Simulation summary

CsTlCdTiO4 (space group No. 82) / HSE06 / computed electronic band gap 4.09 eV